Computed values

formula, space group, theory, mean bond length at the Cs site for 15-fold coordination [Å]
CsLiCdO2, No. 12, HSE06, 3.381